First-principles data

DFT-r2SCAN gives the (100) Au₂Zn₂In surface (I4/mmm) (9.2 Å film) an electron work function of 4.27 eV.
r2SCAN+SOC gives the (100) BaPt₄Si₄ surface (I4/m) (8.4 Å film) a N(E) within ~0.2 eV of E_F of 0.328 states/eV per atom.
N12 predicts that Ta₂RuNi₅ (Cmmm) has an average volume per atom of 12.4 A^3/atom.
DFT-PBEsol gives La2GaAl2Ge (P-6m2) a N(E) within ~0.2 eV of E_F of 0.446 states/eV per atom, a G_Hill of 55.67 GPa, a Young's modulus (Voigt–Reuss–Hill average) of 133.7 GPa, an elastic constant C11 of 162.8 GPa, an elastic constant C12 of 46.76 GPa and an elastic constant C13 of 42.77 GPa.
DFT-r2SCAN gives a neutral vacant palladium site (next to 1 Au, 8 Pd and 3 Sn) in Pd₈AuSn₂ (Immm) (33-atom cell, from the pure elements) a defect formation enthalpy ΔH_f of 1.02 eV.
DFT-PBEsol predicts that zinc replacing iron in ScCoFeGe₂ (I4̄m2) (1 in 5) has a N(E) within ~0.4 eV of E_F of 0.777 states/eV per atom.
DFT-r2SCAN predicts that Cd₂SSe (I4₁/amd) has a cell parameter a of 5.576 Å, a length of lattice vector c of 11.13 Å, a mass per unit volume of 6.446 g/cm³, an average distance from each atom to its closest neighbor of 2.724 Å and a shortest interatomic distance of 2.702 Å.
PBEsol+DMFT gives Sb substituting for Si in Fe2Si (P-3m1) (25% Sb) a highest long-lived on-site d-electron moment in the paramagnetic (PM) phase of 2.332 μ_B and a maximum equal-time d-shell moment of 2.592 μ_B.